| crystal | symmetry | case | theory | remark | result |
|---|---|---|---|---|---|
| AgInTeS | I212121 | - | PET-MAD-S 1.6 (machine-learned potential) | - | average volume per atom 29 Å³ per atom |
| CaRuSn | P4/nmm | (100) surface plane, 13.5 Å film | HISS | doubtful: it includes the strain energy of another functional's geometry | specific surface energy 1.3 J m⁻² |
| SrLaAgS2Te | Cmcm | - | PET-OMat-S (machine-learned potential) | - | heat of formation -1.5 eV/atom |
| TaAu5 | Amm2 | neutral Au vacancy (site 2 of 5), 36-atom cell | PBEsol | - | electronic DOS in a window of about ±0.4 eV centered on the Fermi energy 0.504 states/eV per atom |
| CaZnAs | C2/m | - | PBEsol+U | - | me* 0.38 mₑ |
| WCu4 | Pm | neutral copper-on-tungsten antisite (Cu_W) (14-fold site), 30-atom cell, Cu-rich | r2SCAN+D3(BJ)-ATM | doubtful: it includes the strain energy of another functional's geometry | defect formation energy 0.9 eV |
| Nb10Si7 | P-31m | zinc substituting for silicon (Zn_Si) (6-fold site), 1 in 14 | r2SCAN+SOC | - | electronic DOS in a window of about ±0.4 eV centered on the Fermi energy 0.468 states/eV per atom |
| TiPdZnAl | F-43m | (110) surface, 4.4 Å film | r2SCAN | - | specific surface energy 1.5 J m⁻² |